VMg8O9 (P-31m, #162) / r²SCAN / bulk modulus 169 GPa
MoFeCl6 (10-10) surface (P-62m, #189) / r2SCAN+U+rVV10 / ionization energy 7.63 eV
InErCs2Br2Cl4 (P4/mnc, #128) / r2SCAN+rVV10 / formation energy -2.13 eV per atom
NbTi2Na2Te5 (Pmm2, #25) / r²SCAN / formation energy -0.84 eV per atom
cristobalite-type boron arsenate / r²SCAN / shear modulus 47 GPa / Young's modulus 111 GPa
Ti3Mg3O8 (C2/c, #15) / HSE / mean altermagnetic splitting in HSE06 0.025 eV
IrCoTi4 (P3m1, #156) / r²SCAN / formation energy -0.47 eV per atom
Co2ZnGe (P-6m2) / r²SCAN / magnetic moment 0.00 μB per atom